Simulation summary

## Zn2InTi2TaO10(1 0 2) surface [Pbcm]
DFT-r2SCAN results
surface energy: 0.84 J/m²

## Sc4Ti3O12 [P-1], substitutional N on the O site (NO)
the study of a defect (r²SCAN, along one configuration coordinate) results
defect's Huang-Rhys factor: 18.5
room-temperature width of the acceptor's emission band: 0.68 eV

## ordered Sr2Ag3Hg0.5Cd0.5As3O12 [P-1]
r²SCANh results
calculated band gap: 2.36 eV

## LaPt [Cmcm], face: (0 1 0)
r²SCAN, with faces that a learned potential relaxed and DFT didn't results
formation energy of a 5 nm particle, from slabs that a learned potential relaxed and DFT didn't: -1.027 eV per atom

## ordered Ga0.5Al0.5BO3 [R-3], Cl interstitial (Cl_i)
the study of a defect (r²SCAN+rVV10, against HSE06's band edges) results
defect's formation energy in mid-gap, under the growth that favours it: 9.69 eV
mid-gap cost of interstitial Cl from its element: 8.49 eV

## CoFeSi2O6 [P2_1/c]
r²SCAN+U results
magnetic moment: 0.00 μB per atom

## Mg3Sc2N4 [P-3m1]
DFT-HSE06 results
calculated band gap: 2.44 eV

## Mg4Mo2O9 [C2/c]
r²SCAN+U results
volume: 10.7 Å³ per atom

## MgGa2SnN4 [Pmn21]
DFT-r2SCAN results
magnetic moment: 0.00 μB per atom

## Zn3Ga10GeAs14 [C2]
DFT-r2SCAN results
magnetic moment: 0.00 μB per atom

## YMgAu2Sn2(1 1 0) surface [P-4m2], slab: large
RPBE results
adsorption energy of H by RPBE: 0.16 eV
adsorption energy of CO by RPBE: -0.64 eV
adsorption energy of H less that of CO by RPBE: 0.80 eV

## Fe5Al3 [Im-3m]
DFT-r2SCAN results
formation energy: -0.13 eV per atom

## TaWCN [Cm]
DFT-r2SCAN results
formation energy: -0.68 eV per atom

## ZrP [Fm-3m]
DFT-r2SCAN results
shear modulus: 84 GPa
Young's modulus: 210 GPa

## MoB2S4 [P3m1]
r²SCAN+rVV10 results
magnetic moment: 0.00 μB per atom

## Sc2GeS [P4/nmm]
DFT-r2SCAN results
bulk modulus: 87 GPa

## Ti2BO [Pmmm]
DFT-r2SCAN results
largest atomic moment: 0.32 μB
magnetisation: 0.00 T
size of the spin polarisation at Fermi level: 0.00 %
lead of parallel spins over the best other order: -6 meV per magnetic atom

## α-SrTa2O6, start: r²SCAN
G0W0@r²SCAN results
least direct gap by G0W0 from r2SCAN: 5.28 eV
excess of the least direct gap over the band gap by G0W0 from r2SCAN: 0.00 eV
experimental value: band gap 4.4 eV (orthorhombic)

## BaZnSi3P4 [P21/m]
vdW-DF-cx results
volume: 23.1 Å³ per atom

## Nb6O(1 0 1) surface [Fddd]
DFT-r2SCAN results
work function: 3.79 eV

## Cu2Zn3Ga2 [Ibam]
DFT-r2SCAN results
magnetic moment: 0.00 μB per atom

## layered hexagonal MgMoN2
DFT-r2SCAN results
electronic permittivity by r2SCAN: 11.13

## Ti3GeO8(1 1 2) surface [P-4m2]
DFT-r2SCAN results
surface energy: 0.98 J/m²

## Sc2Zr2C2NHF [R3m]
DFT-r2SCAN results
magnetic moment: 0.00 μB per atom